Computed values

EAM (force field) predicts that the (010) facet of orthorhombic TiNi<sub>2</sub>CuAl<sub>2</sub> in Amm2, No. 38 (t<sub>film</sub> = 6.3 Å) has a surface energy of 1.3 J/m^2.
r²SCAN predicts that the (010) surface of SrHN in Pnma (3.9 Å film) has a surface energy of 0.6 J/m^2.
GGA-PBEsol gives the (001) surface of Hf4TiN4 in I4/m (4.5 Å film) a surface energy of 1.8 J/m^2.
PET-OMat-S (machine-learned potential) predicts that the (100) facet of tetragonal CaFe<sub>2</sub>SiP in I4mm, No. 107 (t<sub>film</sub> = 7.7 Å) has a surface energy of 1.8 J/m^2.